First-principles data

Calculations on an O atom (bonded to 3 In and 1 Zn at 2.05 to 2.28 Å) in amorphous In-Ga-Zn oxide (In:Ga:Zn = 2:1:2) (defect-free, quenched sample 1) with r2SCAN with semicore states (remark: such values missed their lab check; a learned potential made the glass) yield an oxygen-17 quadrupolar coupling C_Q of 2.05 MHz.
Calculations on the breakup of the free negative ion TiF$_4$(AsH$_3$)⁻ into TiF$_3$(AsH$_3$)⁻ and F fragments with ωB97M-V//ωB97X-D3(BJ) (remark: not checked against measurements) yield a 0 K dissociation energy of 6.33 eV.